Within r2SCAN+D4, ThI₂Br₂ [C2/m] is found to have an E_form of -1.67 eV per atom.
Within r2SCAN+U, CuBeAlO₄ [Pnma] is found to have an E_form of -2.26 eV per atom.
Within r2SCAN, Ni₃CuH [Pm3̄m] is found to have an E_form of 0.04 eV per atom.
Sr₅LaV₂O₇N₃ [P1̄] was studied in r2SCAN, where its E_form equals -2.59 eV per atom.
CuSbTe [Pnma] was studied in r2SCAN, where its E_form equals -0.08 eV per atom.
Within r2SCAN, Y2O2(CO3) [C2/c] is found to have an E_form of -3.09 eV per atom.
Hf₃₁RuO₆₄ [P4̄2m] was studied in r2SCAN, where its E_form equals -3.66 eV per atom.
Gd2YAl3Si2O10N2 [I41/a] was studied in r2SCAN, where its E_form equals -3.10 eV per atom.
Measurements on HfSi (Pnma) find a formation enthalpy of -0.737 eV/atom (298 K). FeB-type HfSi [Pnma] was studied in r2SCAN, where its E_form equals -0.86 eV per atom.
Within r2SCAN, NiGa₄ [I4/mmm] is found to have an E_form of -0.15 eV per atom.
Ac₃Ge₂C₁₂ [P3̄m1] was studied in r2SCAN+D4, where its E_form equals -0.22 eV per atom.
Within r2SCAN+U, KAg23Ni7InF48 [P-1] is found to have an E_form of -1.64 eV per atom.
Within r2SCAN+rVV10, Ta₃MoS₈ [Cm] is found to have an E_form of -1.15 eV per atom.
MgCrPt₄ [P4/mmm] was studied in r2SCAN, where its E_form equals -0.49 eV per atom.
Within r2SCAN, Ti₁₁H₄ [R3̄m] (ISPIN = 1) is found to have an E_form of -0.18 eV per atom.
Within r2SCAN, LaFe₂Al₃ [P6/mmm] is found to have an E_form of -0.27 eV per atom.
LiMg₂AlF₈ [P4̄2₁m] was studied in r2SCAN, where its E_form equals -3.71 eV per atom.
Within r2SCAN+rVV10, Ga₄BiAs₃ [P4̄3m] is found to have an E_form of -0.27 eV per atom.
Within r2SCAN+D4, Sb4Te [R-3m] is found to have an E_form of -0.01 eV per atom.
Li₇Ag₅Sc₄Sn₄O₂₀ [C2/m] was studied in r2SCAN+rVV10, where its E_form equals -2.17 eV per atom.
NbSb₃O₈ [P1̄] was studied in r2SCAN, where its E_form equals -1.89 eV per atom.
Within r2SCAN, RbZr₂NiIr₃PdAl₂As₂ [P3m1] is found to have an E_form of -0.87 eV per atom.
Within r2SCANh, La₇Cu₈RhO₁₆ [P1̄] is found to have an E_form of -2.29 eV per atom.
Within r2SCAN, RbTl₃Ca₈CoTa₁₀NbO₃₉ [P1] is found to have an E_form of -2.96 eV per atom.